Simulation summary

When Mn6ZnBi6 in P-62m is calculated with r²SCAN, the volume is 23.6 Å³ per atom.